Simulation summary

| formula | space group | case | method | remark | result |
|---|---|---|---|---|---|
| Mo3TaS8 (molybdenum tantalum sulfide) | No. 187 | - | GFN1-xTB (tight binding) | doubtful: it relaxed to a cell whose proportions differ from the given one's by over 8% | frequency of the lowest Γ-point optical mode (negative values denote imaginary frequencies) 12.97 1/cm |
| MnFeCo6 intermetallic | No. 123 | -2.4% uniaxial strain parallel to [110] | LDA | - | cell parameter a 3.351 Å; cell parameter along the c axis 6.863 Å; density 10.01 g/cm^3; mean nearest-neighbour distance 2.340 Å; shortest Fe nearest-neighbour distance 2.340 Å; longest Fe–X distance (X = first-shell neighbor) 2.413 Å |